Simulation summary

LAK run on tetragonal Ba2TiTaO6 (P4/mmm) finished: D(E) averaged from about 0.2 eV below to about 0.2 eV above E_F = 0.220 states/eV per atom, electron spin polarization in an energy window around E_F = 40.84 %, highest spin magnetic moment among all atomic sites = 0.530 μ_B
AM05 run on orthorhombic TaNb3AsP3 (Pmm2), +1.5% uniaxial strain along [100] (remark: doubtful) finished: D(E) averaged from about 0.2 eV below to about 0.2 eV above E_F = 0.116 states/eV per atom
DFT (PBEsol) run on CsCl-type AlRu finished: D(E) averaged from about 0.2 eV below to about 0.2 eV above E_F = 0.779 states/eV per atom, mean magnitude of the group velocity on the Fermi surface = 5.674 10⁵ m/s
DFT (LDA) run on tetragonal Sr2HfNbO6 (P4/mmm) finished: D(E) averaged from about 0.2 eV below to about 0.2 eV above E_F = 0.221 states/eV per atom
PBE+D3(BJ) run on hexagonal ScIn2P2As (P-6m2), at 1.5 GPa finished: D(E) averaged from about 0.2 eV below to about 0.2 eV above E_F = 0.141 states/eV per atom
DFT (PBEsol) run on tetragonal Sr2TiNbO6 (I4/m), -2% uniaxial strain along [100] finished: D(E) averaged from about 0.2 eV below to about 0.2 eV above E_F = 0.211 states/eV per atom, E_strain = 3.980 meV atom⁻¹, σ_uniaxial (tensile > 0) = -4.863 GPa
DFT (PBE) run on orthorhombic TiNb (Cmmm), +3% biaxial strain in the (010) plane finished: D(E) averaged from about 0.2 eV below to about 0.2 eV above E_F = 1.850 states/eV per atom, mean magnitude of the group velocity on the Fermi surface = 3.377 10⁵ m/s, E_strain = 14.11 meV atom⁻¹, average in-plane stress (σ_xx + σ_yy)/2 (tensile > 0) = 4.198 GPa
DFT (LDA) run on orthorhombic Ag3Cu2NiSn2 (Pmm2), -1.5% biaxial strain in the (001) plane finished: D(E) averaged from about 0.2 eV below to about 0.2 eV above E_F = 0.339 states/eV per atom, E_strain = 3.217 meV atom⁻¹, average in-plane stress (σ_xx + σ_yy)/2 (tensile > 0) = -2.171 GPa
DFT (PBE) run on rhombohedral SrZrPt2Bi2 (R3m), +0.75% biaxial strain in the (0001) plane finished: D(E) averaged from about 0.2 eV below to about 0.2 eV above E_F = 0.162 states/eV per atom, E_strain = 0.930 meV atom⁻¹, average in-plane stress (σ_xx + σ_yy)/2 (tensile > 0) = 0.946 GPa
optB88-vdW run on Ni2GeSi (P21/m), -1% biaxial strain in the (001) plane finished: D(E) averaged from about 0.2 eV below to about 0.2 eV above E_F = 0.277 states/eV per atom
DFT (LDA) run on HfZrN2 (P-6m2) finished: D(E) averaged from about 0.2 eV below to about 0.2 eV above E_F = 0.258 states/eV per atom
DFT (r2SCAN) run on orthorhombic Co3Ag (Pmmm) finished: D(E) averaged from about 0.2 eV below to about 0.2 eV above E_F = 0.895 states/eV per atom, mean magnitude of the group velocity on the Fermi surface = 3.452 10⁵ m/s, electron spin polarization in an energy window around E_F = -69.05 %, highest spin magnetic moment among all atomic sites = 1.933 μ_B
DFT (r2SCAN) run on hexagonal Co2Au (P63/mmc), at 6 GPa finished: D(E) averaged from about 0.2 eV below to about 0.2 eV above E_F = 0.835 states/eV per atom, electron spin polarization in an energy window around E_F = -71.30 %, highest spin magnetic moment among all atomic sites = 2.004 μ_B
RPBE run on tetragonal FeSn2 (P4/mmm) finished: D(E) averaged from about 0.2 eV below to about 0.2 eV above E_F = 0.566 states/eV per atom, mean magnitude of the group velocity on the Fermi surface = 3.429 10⁵ m/s, electron spin polarization in an energy window around E_F = -37.93 %, highest spin magnetic moment among all atomic sites = 1.901 μ_B; vs measured: FeSn2 (tetragonal, I4/mcm): ordered moment 1.6 μB (for Fe, neutron diffraction)
DFT (r2SCAN) run on LuNi2B2C (I4/mmm) finished: D(E) averaged from about 0.2 eV below to about 0.2 eV above E_F = 0.475 states/eV per atom
LDA (VWN) run on orthorhombic NiAuSn8 (C222), +3% biaxial strain in the (001) plane finished: D(E) averaged from about 0.2 eV below to about 0.2 eV above E_F = 0.480 states/eV per atom
DFT (PBE) run on tetragonal MgPb (P4/mmm), +1.2% biaxial strain in the (001) plane finished: D(E) averaged from about 0.2 eV below to about 0.2 eV above E_F = 0.457 states/eV per atom, mean magnitude of the group velocity on the Fermi surface = 11.98 10⁵ m/s, average in-plane stress (σ_xx + σ_yy)/2 (tensile > 0) = 0.799 GPa
DFT (PBE) run on tetragonal HfNbC2 (P4/mmm) finished: D(E) averaged from about 0.2 eV below to about 0.2 eV above E_F = 0.296 states/eV per atom, mean magnitude of the group velocity on the Fermi surface = 7.115 10⁵ m/s
DFT (PBEsol) run on AlB2-type ThAl2, +2.4% uniaxial strain along [0001] finished: D(E) averaged from about 0.2 eV below to about 0.2 eV above E_F = 0.222 states/eV per atom, E_strain = 2.498 meV atom⁻¹, σ_uniaxial (tensile > 0) = 1.535 GPa
DFT (r2SCAN) run on ScSb (Fm-3m), on the lattice of ScAs finished: D(E) averaged from about 0.2 eV below to about 0.2 eV above E_F = 0.149 states/eV per atom
DFT (PBE) run on hexagonal ZrMoN2 (P-6m2), +1% biaxial strain in the (0001) plane finished: D(E) averaged from about 0.2 eV below to about 0.2 eV above E_F = 0.263 states/eV per atom, mean magnitude of the group velocity on the Fermi surface = 2.264 10⁵ m/s, E_strain = 3.759 meV atom⁻¹, average in-plane stress (σ_xx + σ_yy)/2 (tensile > 0) = 5.357 GPa
rSCAN run on FeCoSeTe, ultrathin sheet (remark: doubtful) finished: D(E) averaged from about 0.2 eV below to about 0.2 eV above E_F = 0.444 states/eV per atom
DFT (PBE) run on tetragonal W2P (I41/amd) finished: D(E) averaged from about 0.2 eV below to about 0.2 eV above E_F = 1.265 states/eV per atom
DFT (r2SCAN) run on hexagonal FeSi (P6/mmm) finished: D(E) averaged from about 0.2 eV below to about 0.2 eV above E_F = 0.576 states/eV per atom, electron spin polarization in an energy window around E_F = -24.77 %, highest spin magnetic moment among all atomic sites = 1.631 μ_B